We ran r²SCAN on Ca3Ag3SbAs2 (P-62m) and found that its B0 is 64 GPa.

We ran r²SCAN on CaPd3Sn (Cmcm) and found that its R at λ = 450 nm is 49 %, its R at λ = 550 nm is 57 %, its R at λ = 633 nm is 60 % and its R at λ = 650 nm is 60 %.

We ran r²SCAN+rVV10 on LiCeI4 (P2/m) and found that its site-projected magnetic moment of Ce is 1.01 Bohr magnetons.

When Y6Rh2Ge (Immm) is calculated with r²SCAN, the orbital-resolved DOS at EF for Y 4d (eV⁻¹ per Y atom) is 0.63, the orbital-resolved DOS at EF for Rh 4d (eV⁻¹ per Rh atom) is 0.20, the orbital-resolved DOS at EF for Ge 4s (eV⁻¹ per Ge atom) is 0.031 and the orbital-resolved DOS at EF for Ge 4p (eV⁻¹ per Ge atom) is 0.13.

When TaCoP (Pnma) is calculated with r²SCAN, the B0 is 265 GPa.

We ran r²SCAN on Sr2ZnPdO5 (Cmc2_1) and found that its electric field gradient (EFG) Vzz at zinc nuclei is 12.8 ×10²¹ V/m², its quadrupole asymmetry parameter for zinc is 0.36, its magnitude of e²qQ/h at the Zn site is 37.9 MHz and its highest Zn NQR frequency is 11.1 MHz.

We ran r²SCAN on Sc10Al3Sb3 (P-62m) and found that its electric field gradient (EFG) Vzz at aluminum nuclei is 2.30 ×10²¹ V/m², its quadrupole asymmetry parameter for aluminum is 0.35, its magnitude of e²qQ/h at the Al site is 8.17 MHz, its highest Al NQR frequency is 2.40 MHz, its electric field gradient (EFG) Vzz at antimony nuclei is 11.2 ×10²¹ V/m² and its quadrupole asymmetry parameter for antimony is 0.03.

We ran r²SCAN on SrMg2ZnSi (I4mm) and found that its modulus of rigidity is 39.3 GPa, its Young's modulus of elasticity is 92.9 GPa, its Poisson's ratio (μ) is 0.18, its ρ is 3.30 g/cm3, its incompressibility K is 48.8 GPa and its universal anisotropic index is 0.02.

When Li2RuBr6 (P-31m) is calculated with r²SCAN+rVV10, the effective mass of electrons in the (001) plane is 2.4 m0.

We ran r²SCAN+rVV10 on Rb2LiPdBr6 (R-3m) and found that its saturation magnetic polarisation Js is 0.041 T and its degree of spin polarisation at the Fermi energy is 99 %.

We ran r²SCAN on CoNiCuAl (F-43m) and found that its D(EF) is 0.39 per eV per atom.

When Cu2GeS3 (Imm2) is calculated with r²SCAN, the B0 is 82 GPa.